Simulation summary

According to PBEsol, ordered Li₂Mg₀.₅Cd₀.₅O₂ (C2/m, no. 12) (on the lattice of Li4MgGeO4) has an average nearest-neighbor distance ⟨d_NN⟩ of 1.901 Å and an average distance from the Cd site to its 4 nearest neighbors of 2.142 Å. According to PBEsol, Zr3Co3Ge2Si (P-6) (on the lattice of Ti3Co3Ge2Si) has an average nearest-neighbor distance ⟨d_NN⟩ of 2.413 Å and an average distance from the Zr site to its 15 nearest neighbors of 2.833 Å. At the PBE level, NiPtPdMn (Pmmm, no. 47) (on the lattice of MnCoPtNi) shows an average nearest-neighbor distance ⟨d_NN⟩ of 2.609 Å and an average distance from the Pd site to its 12 nearest neighbors of 2.616 Å. At the PBEsol level, AlNa₃CSe (Ima2, no. 46) (+2% biaxial strain in the (001) plane, other dimensions held) shows an average nearest-neighbor distance ⟨d_NN⟩ of 2.443 Å, a shortest Se–X distance (X in the first shell) of 2.720 Å and a longest Se–X distance (X = first-shell neighbor) of 3.270 Å. At the PBE level, MgGeSi₂O₆ (R3, no. 146) (on the lattice of MgGeTi2O6) shows an average nearest-neighbor distance ⟨d_NN⟩ of 1.946 Å and an average Si-site bond length (first coordination sphere) of 1.891 Å. According to r2SCAN, Sr₃Si₂P₄ (C2/c, no. 15) (on the lattice of Sr3Si2As4) has an average nearest-neighbor distance ⟨d_NN⟩ of 2.561 Å and an average P-site bond length (first coordination sphere) of 2.299 Å. According to PBEsol, ordered AlP₀.₂As₀.₈ (R3m, no. 160) (+1% biaxial strain in the (0001) plane, other dimensions held) has an average nearest-neighbor distance ⟨d_NN⟩ of 2.446 Å, a shortest As–X distance (X in the first shell) of 2.467 Å and a longest As–X distance (X = first-shell neighbor) of 2.469 Å. According to PBE, SrSbBr (Fmmm, no. 69) (on the lattice of BaSbBr) has an average nearest-neighbor distance ⟨d_NN⟩ of 3.102 Å and an average distance from the Sr site to its 4 nearest neighbors of 3.283 Å. According to LDA, ZnCs₂S₂ (Ibam, no. 72) (on the lattice of Cs2MnS2) has an average nearest-neighbor distance ⟨d_NN⟩ of 2.780 Å and an average distance from the Zn site to its 4 nearest neighbors of 2.356 Å. At the PBE level, a 2D form of HfTe₂ shows an average nearest-neighbor distance ⟨d_NN⟩ of 2.901 Å, a z_max − z_min of the atomic positions of 3.530 Å, a cell parameter a of 3.988 Å and an average distance from the Te site to its 3 nearest neighbors of 2.901 Å. According to PBEsol, WSb (P63/mmc) (remark: doubtful) has an average nearest-neighbor distance ⟨d_NN⟩ of 2.699 Å and an average distance from the W site to its 8 nearest neighbors of 2.762 Å. According to r²SCAN+D3(BJ), TiSnSe₄ (P-3m1, no. 164) (on the lattice of SnGeSe4) has an average nearest-neighbor distance ⟨d_NN⟩ of 2.636 Å and an average distance from the Ti site to its 6 nearest neighbors of 2.589 Å. At the PBEsol level, BiAgS₂ (R-3m, no. 166) (+3.6% uniaxial strain along [11-20], other dimensions held) shows an average nearest-neighbor distance ⟨d_NN⟩ of 2.735 Å, a shortest Bi–X distance (X in the first shell) of 2.844 Å and a longest Bi–X distance (X = first-shell neighbor) of 2.858 Å. At the PBE level, SrPbHf2O6 (Pmm2) (remark: doubtful) shows an average nearest-neighbor distance ⟨d_NN⟩ of 2.175 Å, a unit-cell parameter b of 8.335 Å and an average distance from the Hf site to its 6 nearest neighbors of 2.096 Å. According to PBEsol, a 2D form of SnSb₂S₂Te₂ (-0.5% biaxial strain in its plane) has an average nearest-neighbor distance ⟨d_NN⟩ of 2.854 Å, a z_max − z_min of the atomic positions of 10.12 Å, a shortest Te–X distance (X in the first shell) of 2.901 Å and a longest Te–X distance (X = first-shell neighbor) of 2.948 Å. At the rVV10 level, GaB3N2P2 (Pmm2) (on the lattice of GaB3N2As2) shows an average nearest-neighbor distance ⟨d_NN⟩ of 1.658 Å and an average P-site bond length (first coordination sphere) of 1.954 Å. According to rev-vdW-DF2, MoSeTe (P-6m2, no. 187) (+2.25% biaxial strain in the (0001) plane, other dimensions held) has an average nearest-neighbor distance ⟨d_NN⟩ of 2.644 Å, a shortest Te–X distance (X in the first shell) of 2.732 Å and a longest Te–X distance (X = first-shell neighbor) of 2.740 Å. According to PBE, ZrO2 (P42/nmc) (+3% shear strain between [001] and [100]) has an average nearest-neighbor distance ⟨d_NN⟩ of 2.073 Å, a shortest Zr–X distance (X in the first shell) of 2.070 Å and a longest Zr–X distance (X = first-shell neighbor) of 2.087 Å. At the PBEsol level, ZnCd₆S₇ (Cm, no. 8) (+3.38% shear strain between [100] and [010]) shows an average nearest-neighbor distance ⟨d_NN⟩ of 2.465 Å, a shortest Cd–X distance (X in the first shell) of 2.511 Å and a longest Cd–X distance (X = first-shell neighbor) of 2.534 Å. At the PBE level, Al₂CoRh (P4/mmm, no. 123) (+1.5% uniaxial strain along [100], other dimensions held) shows an average nearest-neighbor distance ⟨d_NN⟩ of 2.542 Å, a shortest Al–X distance (X in the first shell) of 2.542 Å and a longest Al–X distance (X = first-shell neighbor) of 2.568 Å. At the PBEsol level, ordered Ba₀.₅Ca₀.₅NbO₃ (P4/mmm, no. 123) (on the lattice of SrCaNb2O6) shows an average nearest-neighbor distance ⟨d_NN⟩ of 2.151 Å and an average distance from the Ba site to its 12 nearest neighbors of 2.871 Å. According to PBE, a 2D form of As₄P₃I₃ (+2% biaxial strain in its plane) has an average nearest-neighbor distance ⟨d_NN⟩ of 2.549 Å, a z_max − z_min of the atomic positions of 6.031 Å, a shortest P–X distance (X in the first shell) of 2.293 Å and a longest P–X distance (X = first-shell neighbor) of 2.614 Å. According to PBE, CoFeB₂ (Pmn2₁, no. 31) (+1.2% shear strain between [001] and [100]) has an average nearest-neighbor distance ⟨d_NN⟩ of 1.956 Å, a shortest Co–X distance (X in the first shell) of 2.092 Å and a longest Co–X distance (X = first-shell neighbor) of 2.134 Å. At the PBEsol level, Ga4AlBi5 (I-4) (on the lattice of Ga4AlSb5) shows an average nearest-neighbor distance ⟨d_NN⟩ of 2.649 Å and an average distance from the Bi site to its 4 nearest neighbors of 2.652 Å.